- ordered Ta5Mo0.5W0.5 [C2/m], ε_biax = -1.5% in the (001) plane: DFT-r2SCAN distance from Mo to its farthest first-shell neighbor 2.844 Å, (001) out-of-plane strain 1.707 %